BaSiO3 (C2/c) | r2SCAN with the gap of HSE06, with independent particles | thin-film extinction coefficient (k) at λ = 193 nm: 0.00 | 193 nm refractive index (RI) of the film: 1.85
half-Heusler MgCuBi (F-43m, No. 216) | r2SCAN, with independent particles | thin-film extinction coefficient (k) at λ = 193 nm: 2.12 | 193 nm refractive index (RI) of the film: 0.75
Ti3Co5 (Cmmm, No. 65) | r2SCAN, with independent particles | thin-film extinction coefficient (k) at λ = 193 nm: 2.19 | 193 nm refractive index (RI) of the film: 0.88 | thickness for OD 3 at 193 nm: 52 nm
Au3Ge (I4/mmm, No. 139) | r2SCAN, with independent particles | thin-film extinction coefficient (k) at λ = 193 nm: 1.75 | 193 nm refractive index (RI) of the film: 1.31
Ca6VO8 (Fm-3m, No. 225) | r2SCAN with the gap of HSE06, with independent particles | thin-film extinction coefficient (k) at λ = 193 nm: 0.35 | 193 nm refractive index (RI) of the film: 2.04
CaCoN (P42/mmc) | r2SCAN with the gap of HSE06, with independent particles | thin-film extinction coefficient (k) at λ = 193 nm: 1.30 | 193 nm refractive index (RI) of the film: 1.47 | thickness for OD 3 at 193 nm: 84 nm
Pr3Ni4Si4 (Immm) | r2SCAN, with independent particles | thin-film extinction coefficient (k) at λ = 193 nm: 2.12 | 193 nm refractive index (RI) of the film: 1.79 | thickness for OD 3 at 193 nm: 50 nm
SrLaBi (I4/mmm) | r2SCAN+rVV10, with independent particles | thin-film extinction coefficient (k) at λ = 193 nm: 1.84 | 193 nm refractive index (RI) of the film: 1.07 | thickness for OD 3 at 193 nm: 61 nm
Dy6Mn23 (Fm-3m, No. 225) | r2SCAN, with independent particles | thin-film extinction coefficient (k) at λ = 193 nm: 1.66 | 193 nm refractive index (RI) of the film: 1.25 | thickness for OD 3 at 193 nm: 67 nm
ZnGeBiAs (R3m) | r2SCAN+rVV10, with independent particles | thin-film extinction coefficient (k) at λ = 193 nm: 2.18 | 193 nm refractive index (RI) of the film: 1.03
CaAuBi (P63mc, No. 186) | r2SCAN, with independent particles | thin-film extinction coefficient (k) at λ = 193 nm: 1.95 | 193 nm refractive index (RI) of the film: 1.45 | thickness for OD 3 at 193 nm: 56 nm
Ba5CdZn2 (I4/mcm) | r2SCAN+rVV10, with independent particles | thin-film extinction coefficient (k) at λ = 193 nm: 1.07 | 193 nm refractive index (RI) of the film: 0.65